Computed values

NaIn2VF6 (R-3m) was studied in r²SCAN+U, where its average Bader charge of Na equals 0.91 e, its average Bader charge of In equals 0.94 e, its average Bader charge of V equals 2.11 e and its average Bader charge of F equals -0.82 e.